First-principles data

With PBEsol on r2SCAN+rVV10 geometries, we obtain for (0001)-oriented wurtzite Al<sub>0.67</sub>Sc<sub>0.33</sub>N between short-circuited ruthenium-terminated RuAl(001) electrodes (8 cation planes thick, ordered alloy with zigzag chains of the rarer cation, CsCl-type RuAl strained to fit the film, abrupt single-domain model, polarized from bottom to top, with one N moved from the film's outermost layer into the electrode at the bottom interface, one per 83 Å², neutral cell) (remark: not checked against measurements; the electrode is strained by up to 5.5%) an energy to transfer that N atom into the electrode of 1.51 eV.